Calculated properties

Formula, Space group, Case, Method, Remark, Result
"dimer-reconstructed clean (100) surface of silicon, p(2×2) with buckled dimers", -, "etch step CH3F(g) → CH3 (on 1 Si) + F (on 1 Si) (CH3F breaking its C-F bond), 1.18 nm² cell", RPBE//r2SCAN+rVV10, not checked against measurements; its electronic state is in doubt, "reaction energy (from the separated reactants to the product, at the best site found) -3.02 eV"
clean Si(001)-2×1, -, "reaction NH3(g) → NH2* + H* (dissociative adsorption) at neighbouring atoms of two dimers in one row (bare Ge and bare Ge), 2.36 nm² cell", rev-vdW-DF2//r2SCAN+rVV10, not checked against measurements; the adsorbed state is at another site, adsorption energy before reaction (negative if bound) -1.49 eV
gas-phase dissociative electron attachment e⁻ + Al(iPr)Cl → AlCl⁻ + iPr, -, -, ωB97M-V//ωB97X-D3(BJ), not checked against measurements, thermochemical threshold energy at 0 K 0.90 eV
"Zr-doped layered hexagonal GaN with charge-compensating cation vacancies (Zr on 6.25%, vacancies on 2.08% of cation sites), layers held flat", -, "stress-free, one quasi-random Ga44Zr3N48 cell", r2SCAN, not checked against measurements, energy relative to the wurtzite phase 386.4 meV per formula unit
the gas-phase ion-pair formation e⁻ + HfCl2(NEtMe) → HfCl(NEtMe)⁺ (rearranged) + Cl⁻ + e⁻, -, -, r2SCAN-D4//ωB97X-D3(BJ), not checked against measurements, thermochemical threshold energy at 0 K 7.80 eV
IGZO, "P2/m, No. 10", "In vacancy next to substitutional Hf on the In site (V_{In}–Hf_{In}), Ga and Zn ordered in rows, charge -2, on the In site with 6 O at 2.15 to 2.21 Å and the In site with 6 O at 2.17 to 2.23 Å, atom: Hf with 6 O at 1.97 to 2.25 Å, part of the defect", r2SCAN ΔSCF, "such values missed their lab check, which had only other elements; the frozen core may make Hf's shifts 10 to 20% too large", core-level Hf 4f binding-energy shift (relative to Hf on Ga's site at charge +1) -0.91 eV; initial-state part of the Hf 4f shift (relative to Hf on Ga's site at charge +1) -0.91 eV; final-state (screening) part of the Hf 4f shift (relative to Hf on Ga's site at charge +1) 0.00 eV
anatase (titania), -, substitutional Ce on the Ti site (Ce_{Ti}), r2SCAN with HSE06 band edges, the carriers may be the host's own; a charge may not be stable; a further charge may be stable; not checked against measurements, highest stable charge 3 e
zinc interstitial in methylated silica glass (SiCOH) with two methyls per three silicon atoms, -, "charge +2, mean over cells' lowest sites", r2SCAN, this method missed its lab check; the glass is a bond-switching model, distance from Zn to its nearest atom 1.96 Å
"In-Ga-Zn oxide (amorphous, 2:1:1 metal atomic ratio)", -, "Ga atom (bonded to 4 O; 3.45 Å from the defect) at an O vacancy (charge 0; the missing O was bonded to 2 In and 2 Zn; nearest metals In at 1.3 Å, In at 1.8 Å, Zn at 2.3 Å, Zn at 2.7 Å and Ga at 3.5 Å)", r2SCAN, not checked against measurements; a learned potential made the glass; includes a lasting rearrangement of the glass; with the core hole its sign may differ, initial-state Ga 1s binding-energy shift (relative to its element's mean in the defect-free film) 0.56 eV; initial-state Ga 1s binding-energy shift (relative to the same atom without the defect) 0.41 eV
amorphous SiO2 with 4.1×10¹⁴ OH/cm², -, "reaction OH* + EtSH → SEt* + H2O (surface group's replacement), 1.45 nm² cell", HSE06-D3(BJ)//r2SCAN+rVV10, not checked against measurements; one patch of a glass that a learned potential made, "adsorption energy before reaction (negative if bound) -0.86 eV; reaction energy (from the separated reactants to the separated products) 0.58 eV; reaction energy (from the separated reactants to the separated products, at the best site found) 0.23 eV; reaction energy (from the separated reactants to the adsorbed products, before desorption) 0.17 eV; desorption energy of the gaseous product 0.40 eV"
dissociation of adsorbed acac into adsorbed CH3C(O)CHC(CH2)O and H on Ru(0001), -, acac: acetylacetonate, RPBE//rev-vdW-DF2, not checked against measurements, reaction energy (each species adsorbed separately) -0.41 eV
anatase TiO2 with 1 Te for Ti in 16 formula units, -, "stress-free, space group C2", DD-PBE0 on r2SCAN+rVV10 geometries, not checked against measurements; functionals give different space groups, calculated band gap 1.6 eV